Calculated properties

Calculations on Ni1 Ru6 Ta5 (Immm, No. 71) with DFT-PBEsol (remark: without LO-TO splitting) yield a highest optical phonon frequency at Γ of 229 cm-1.
Calculations on Cu1 Ni1 Zr4 (P4/mcc, No. 124) with DFT-PBEsol (remark: without LO-TO splitting) yield a highest optical phonon frequency at Γ of 235 cm-1.